Ca4CdPb2 (R-3m) / DFT-LDA (remark: doubtful: it includes the strain energy of another functional's geometry) / formation energy per atom -0.6 eV atom⁻¹